With LAK on r2SCAN geometries, we obtain for a Ga atom (bonded to 4 O; to 5 O without the defect; 2.57 Å from the defect) at an O vacancy (charge 0; the missing O was bonded to 2 Ga and 2 Zn; nearest metals Ga at 1.2 Å, Zn at 1.8 Å, Zn at 1.9 Å, Ga at 2.6 Å and Ga at 2.9 Å) in amorphous InGaZnO4 of low density (5.53 g/cm³) (remark: such values missed their lab check; a learned potential made the glass) a quadrupole coupling C_Q of ⁷¹Ga of 11.2 MHz.